Calculated properties

[r2SCAN] Ir2Si in R-3m: net magnetization = 0.0 μB/atom
[r2SCAN] TiPd5Te in P4/mmm: net magnetization = 0.0 μB/atom
[HSEsol] Cu1 Ge16 Mg16 Sb31 in #3: net magnetization = 0.0 μB/atom
[r2SCAN+rVV10] Cs1 Hf2 Se1 Te3 in #11: net magnetization = 0.0 μB/atom